DFT results

We ran RPBE//r2SCAN+rVV10 on the etch step (*NH)(*O)2SiF + HF(g) + H2O(g) → (*O)2SiF2···*NH2 + H2O(g) (HF adding across the Si-N back bond, with H2O as the proton's relay; NH in place of one of the site's O neighbours) on OH-covered SiO$_2$ (101) surface (α-cristobalite model) with 4.9 (Si-O)3Si-OH groups per nm² (simulation cell with a 1.63 nm² cross-section parallel to the surface) (remark: r2SCAN+rVV10 missed its lab check on barriers) and found that its activation barrier (from the adsorbed state) is 1.22 eV, its transition-state energy (relative to the separated reactants) is 0.70 eV and its reverse barrier (from the adsorbed products) is 0.80 eV.

We ran HSE06-D3(BJ)//r2SCAN+rVV10 on the reaction GeH3SiH3(g) + H* → SiH3* + GeH4(g) (exchange with a surface group; the molecule's Si atom gives one of its own H atoms to the leaving group, and takes the surface's) at a surface Si atom on H-covered Si(110) (1.25 nm² cell) (remark: not checked against measurements) and found that its activation barrier (from the adsorbed state) is 1.96 eV, its transition-state energy (relative to the separated reactants) is 1.61 eV, its reverse barrier (from the adsorbed products) is 2.01 eV and its overall barrier (largest rise from any state to a later one, desorption included) is 1.96 eV.